Calculated properties

Q: What does HSE06 on r²SCAN geometries give for an O atom (bonded to 2 In, 1 Ga and 1 Zn; 2.69 Å from the defect) at an O vacancy with one H 3.8 Å away (charge -1; as H on metal; the missing O was bonded to 1 Ga and 2 Zn; the metals nearest to the vacant site are In at 1.6 Å, In at 1.8 Å, Zn at 1.9 Å, Zn at 3.5 Å and In at 3.6 Å) in In-Ga-Zn oxide (amorphous, 5:1:3 metal atomic ratio) (remark: such values missed their lab check; a learned potential made the glass; it may ionize in a larger cell; metals trap two of the electrons, and in HSE06 such forms are almost never as stable as charge +1)?
A: The NQCC C_Q for ¹⁷O is -3.41 MHz.

Task: estimate the r2SCAN result for substitutional tellurium adjacent to substitutional tin (Te_{Si}–Sn_{Si}) in silicon (net spin 0 μB at charge +2 and 1 μB at charge +1) (remark: depends on the cell's size; such energies were too low in their lab check).
Answer: vertical emission energy for radiative electron capture at charge state +2 0.32 eV, optical ionization energy (vertical) for electron detrapping from charge +1 0.37 eV, vertical transition energy for radiative hole capture, initial charge state +1 0.40 eV and vertical absorption energy for exciting a valence band electron to the defect at charge +2 0.46 eV

Task: estimate the HSE06-D3(BJ)//r²SCAN+rVV10 result for the reaction N-SiF3* + NH3 → N-SiF2(NH2)* + HF (co-reactant's ligand exchange; following N-H* + SiF4 → N-SiF3* + HF; the grafted Si is bonded to one NH of the surface) on (0001) surface of β-Si3N4 covered with NH2 (6.0 nm⁻²) and NH (6.0 nm⁻²) (1.50 nm² cell).
Answer: calculated thin-slab band gap including surface states before the reaction 4.50 eV, top of the slab's occupied states referenced to vacuum before the step -5.44 eV, E_LUMO − E_vac of the slab before reaction -0.94 eV, calculated thin-slab Eg including surface states after reaction and desorption of any gaseous byproduct 4.47 eV, vacuum-aligned highest occupied eigenvalue of the slab in the final state without any gas-phase product -5.39 eV and slab LUMO energy relative to vacuum after the reaction step (any gaseous product removed) -0.92 eV

Task: estimate the CCSD(T) with measured sublimation enthalpies and rev-vdW-DF2's formation energy of the solid result for the reaction MoBr4(g) + 3 SiH4(g) → MoSi2(s) + SiBr4(g) + 6 H2(g).
Answer: reaction enthalpy at 298 K -5.12 eV